First-principles data

Task: estimate the r²SCAN result for Ag1 Pd2 Sn8 in C2/m.
Answer: Sn 5p electron count per atom (filled states) 2.4 and band center ε_5p − E<sub>F</sub> of occupied Sn states -3.19 eV

Task: estimate the r²SCAN result for Ba2 Ni1 Pd3 Sn4 in P-4m2.
Answer: Ba 5p electron count per atom (filled states) 6.0, band center ε_5p − E<sub>F</sub> of occupied Ba states -13.44 eV, Ni 3d electron count per atom (filled states) 9.0, band center ε_3d − E<sub>F</sub> of occupied Ni states -1.44 eV, Pd 4d electron count per atom (filled states) 9.4 and band center ε_4d − E<sub>F</sub> of occupied Pd states -3.17 eV

Task: estimate the r2SCAN+U result for Br6 Ca1 Cs2 Pu1 in Fm-3m.
Answer: Br 4p electron count per atom (filled states) 5.6 and band center ε_4p − E<sub>VBM</sub> of occupied Br states -5.08 eV

Task: estimate the r²SCAN result for cubic double perovskite Ba<sub>2</sub>ZnReO<sub>6</sub>.
Answer: O 2p electron count per atom (filled states) 5.0 and band center ε_2p − E<sub>VBM</sub> of occupied O states -4.38 eV

Q: What does r²SCAN give for Ga1 Ru3 V2 in P4/mmm?
A: The Ga 4p electron count per atom (filled states) is 2.2 and the band center ε_4p − E<sub>F</sub> of occupied Ga states is -4.39 eV.

Task: estimate the r2SCAN+rVV10 result for As1 Ga1 Sn1 Sr2 in P2<sub>1</sub>/m.
Answer: Ga 4s electron count per atom (filled states) 1.2, band center ε_4s − E<sub>F</sub> of occupied Ga states -6.96 eV, Ga 4p electron count per atom (filled states) 2.3, Sn 5s electron count per atom (filled states) 1.5, band center ε_5s − E<sub>F</sub> of occupied Sn states -7.10 eV and Sn 5p electron count per atom (filled states) 3.5

Task: estimate the r²SCAN result for Ca3 Cu2 Zn1 in P4/mmm.
Answer: Cu 3d electron count per atom (filled states) 9.9, band center ε_3d − E<sub>F</sub> of occupied Cu states -2.78 eV, Zn 3d electron count per atom (filled states) 10 and band center ε_3d − E<sub>F</sub> of occupied Zn states -7.23 eV

Task: estimate the r2SCAN+U result for Cr2 Cu1 O8 W1 in Cmmm.
Answer: Cu 3d electron count per atom (filled states) 9.1, band center ε_3d − E<sub>F</sub> of occupied Cu states -4.21 eV, Cr 3d electron count per atom (filled states) 4.0, band center ε_3d − E<sub>F</sub> of occupied Cr states -3.33 eV, W 5d electron count per atom (filled states) 2.9 and band center ε_5d − E<sub>F</sub> of occupied W states -5.51 eV

Task: estimate the r2SCAN+rVV10 result for BaYAuSe3 in P21/m.
Answer: Ba 5p electron count per atom (filled states) 6.0, band center ε_5p − E<sub>VBM</sub> of occupied Ba states -13.15 eV, Y 4d electron count per atom (filled states) 1.8, Au 5d electron count per atom (filled states) 9.7, band center ε_5d − E<sub>VBM</sub> of occupied Au states -3.88 eV and Se 4p electron count per atom (filled states) 4.9

Q: What does r²SCAN give for LaY6Sc2 in P-62m?
A: The La 5d electron count per atom (filled states) is 2.6, the band center ε_5d − E<sub>F</sub> of occupied La states is -1.16 eV, the La 4f electron count per atom (filled states) is 0.1, the band center ε_4f − E<sub>F</sub> of occupied La states is -0.67 eV, the Y 4d electron count per atom (filled states) is 2.1 and the band center ε_4d − E<sub>F</sub> of occupied Y states is -0.94 eV.

Q: What does r²SCAN give for B1 Ga2 Ru3 Sc3 in P-62m?
A: The Sc 3d electron count per atom (filled states) is 1.9, the band center ε_3d − E<sub>F</sub> of occupied Sc states is -2.05 eV, the Ru 4d electron count per atom (filled states) is 7.3, the band center ε_4d − E<sub>F</sub> of occupied Ru states is -2.18 eV, the Ga 4s electron count per atom (filled states) is 1.2 and the band center ε_4s − E<sub>F</sub> of occupied Ga states is -6.64 eV.

Q: What does r²SCAN give for Ge1 La1 Mn2 P1 in I4mm?
A: The Ge 4s electron count per atom (filled states) is 1.4, the band center ε_4s − E<sub>F</sub> of occupied Ge states is -8.99 eV, the Ge 4p electron count per atom (filled states) is 3.2, the band center ε_4p − E<sub>F</sub> of occupied Ge states is -2.90 eV, the P 3p electron count per atom (filled states) is 3.9 and the band center ε_3p − E<sub>F</sub> of occupied P states is -4.12 eV.

Q: What does r²SCAN give for K2Pt(CN)4Cl2 in P21/c?
A: The N 2p electron count per atom (filled states) is 3.6, the band center ε_2p − E<sub>VBM</sub> of occupied N states is -1.97 eV, the Cl 3p electron count per atom (filled states) is 5.4 and the band center ε_3p − E<sub>VBM</sub> of occupied Cl states is -1.16 eV.

Task: estimate the r²SCAN result for Al4 Mn5 Ta1 in P4/mmm.
Answer: Ta 5d electron count per atom (filled states) 4.2, band center ε_5d − E<sub>F</sub> of occupied Ta states -2.22 eV, Mn 3d electron count per atom (filled states) 5.8, band center ε_3d − E<sub>F</sub> of occupied Mn states -2.54 eV, Al 3p electron count per atom (filled states) 2.5 and band center ε_3p − E<sub>F</sub> of occupied Al states -3.69 eV

Q: What does r2SCAN+rVV10 give for C<sub>8</sub>H<sub>8</sub>N<sub>4</sub>O<sub>2</sub>S in Cc?
A: The C 2p electron count per atom (filled states) is 2.9, the band center ε_2p − E<sub>VBM</sub> of occupied C states is -4.35 eV, the H 1s electron count per atom (filled states) is 0.7, the band center ε_1s − E<sub>VBM</sub> of occupied H states is -5.54 eV, the O 2p electron count per atom (filled states) is 4.8 and the band center ε_2p − E<sub>VBM</sub> of occupied O states is -3.02 eV.

Task: estimate the r2SCAN+rVV10 result for C<sub>4</sub>H<sub>12</sub>ORe in C2/c.
Answer: Re 5d electron count per atom (filled states) 4.7, band center ε_5d − E<sub>VBM</sub> of occupied Re states -3.20 eV, H 1s electron count per atom (filled states) 0.7, band center ε_1s − E<sub>VBM</sub> of occupied H states -5.68 eV, C 2p electron count per atom (filled states) 3.6 and band center ε_2p − E<sub>VBM</sub> of occupied C states -3.58 eV

Task: estimate the r²SCAN result for Rh1 Si1 Sn1 Y2 in C2/m.
Answer: Sn 5p electron count per atom (filled states) 3.0, band center ε_5p − E<sub>F</sub> of occupied Sn states -2.41 eV, Si 3p electron count per atom (filled states) 2.8 and band center ε_3p − E<sub>F</sub> of occupied Si states -3.28 eV

Task: estimate the r2SCAN+rVV10 result for C7H4AgBrO3 in P21/c.
Answer: Ag 4d electron count per atom (filled states) 9.9, band center ε_4d − E<sub>VBM</sub> of occupied Ag states -1.99 eV, H 1s electron count per atom (filled states) 0.6, band center ε_1s − E<sub>VBM</sub> of occupied H states -6.74 eV, C 2p electron count per atom (filled states) 2.6 and band center ε_2p − E<sub>VBM</sub> of occupied C states -5.50 eV

Q: What does r²SCAN give for Pd2 Sc6 Si1 in P-62m?
A: The Sc 3d electron count per atom (filled states) is 1.8, the band center ε_3d − E<sub>F</sub> of occupied Sc states is -1.53 eV, the Pd 4d electron count per atom (filled states) is 9.3, the band center ε_4d − E<sub>F</sub> of occupied Pd states is -3.57 eV, the Si 3p electron count per atom (filled states) is 3.5 and the band center ε_3p − E<sub>F</sub> of occupied Si states is -2.57 eV.

Task: estimate the r²SCAN result for S1 Ta6 in C2/c.
Answer: Ta 5d electron count per atom (filled states) 4.0, band center ε_5d − E<sub>F</sub> of occupied Ta states -2.15 eV, S 3p electron count per atom (filled states) 4.3 and band center ε_3p − E<sub>F</sub> of occupied S states -6.89 eV

Q: What does r2SCAN+rVV10 give for ruthenium tetroxide (RuO<sub>4</sub>) in P-43n?
A: The Ru 4d electron count per atom (filled states) is 5.0, the band center ε_4d − E<sub>VBM</sub> of occupied Ru states is -4.94 eV, the O 2p electron count per atom (filled states) is 4.5 and the band center ε_2p − E<sub>VBM</sub> of occupied O states is -1.76 eV.

Q: What does r²SCAN give for MoIrGa in I4mm?
A: The Mo 4d electron count per atom (filled states) is 5.2, the band center ε_4d − E<sub>F</sub> of occupied Mo states is -3.20 eV, the Ir 5d electron count per atom (filled states) is 7.9, the band center ε_5d − E<sub>F</sub> of occupied Ir states is -3.96 eV, the Ga 4s electron count per atom (filled states) is 1.0 and the band center ε_4s − E<sub>F</sub> of occupied Ga states is -8.17 eV.

Task: estimate the r²SCAN result for Cr4 Ga1 Na1 S8 in F-43m.
Answer: Ga 4s electron count per atom (filled states) 1.0, band center ε_4s − E<sub>VBM</sub> of occupied Ga states -7.58 eV, Ga 4p electron count per atom (filled states) 1.6, Cr 3d electron count per atom (filled states) 4.7, band center ε_3d − E<sub>VBM</sub> of occupied Cr states -1.76 eV and S 3p electron count per atom (filled states) 4.7

Task: estimate the r²SCAN result for Mg1 O6 Os2 in P4<sub>2</sub>/mnm.
Answer: Os 5d electron count per atom (filled states) 5.3, band center ε_5d − E<sub>VBM</sub> of occupied Os states -4.56 eV, O 2p electron count per atom (filled states) 5.0 and band center ε_2p − E<sub>VBM</sub> of occupied O states -4.66 eV